Rh5PtNi4 (P3m1) by LDA -> net magnetization 0.3 μB/atom